{"formula": "AgNiF6", "sg": "#14", "xc": "r²SCAN+U", "electron density of states mass [m_e]": 8.1, "effective density of conduction states at 300 K [per cm³]": 5.7e+20, "distance to the next conduction band of its spin [eV]": 0.01, "hole mass [m_e]": 1.3, "hole density of states mass [m_e]": 1.8, "effective density of valence states at 300 K [per cm³]": 6.1e+19}
{"formula": "Cs4Mg3Cl10", "sg": "I4/mmm", "xc": "r²SCAN+rVV10", "electron density of states mass [m_e]": 0.49, "effective density of conduction states at 300 K [per cm³]": 8.5e+18, "distance to the next conduction band [eV]": 0.35, "hole mass [m_e]": 3.3, "hole density of states mass [m_e]": 4.6, "effective density of valence states at 300 K [per cm³]": 2.5e+20}
{"formula": "YbCoGaO4", "sg": "#160", "xc": "r²SCAN+U", "electron density of states mass [m_e]": 21, "effective density of conduction states at 300 K [per cm³]": 2.5e+21, "distance to the next conduction band of its spin [eV]": 0.00, "hole mass [m_e]": 10, "hole density of states mass [m_e]": 9.2, "effective density of valence states at 300 K [per cm³]": 6.9e+20}
{"formula": "C12H14MoO3Si", "sg": "#2", "xc": "r²SCAN+rVV10", "electron density of states mass [m_e]": 4.4, "effective density of conduction states at 300 K [per cm³]": 2.3e+20, "distance to the next conduction band [eV]": 0.03, "hole mass [m_e]": 49, "hole density of states mass [m_e]": 21, "effective density of valence states at 300 K [per cm³]": 2.4e+21}